DFT results

TiAu2 (I4/mmm) / HSE06 / calculated energy band gap 0.00 eV
La₃YSb₄ (Cmmm), neutral Sb vacancy (next to 4 La and 2 Y), 32 atoms per supercell / GGA-PBEsol / average DOS within approximately ±0.4 eV of the Fermi level 0.321 states/eV per atom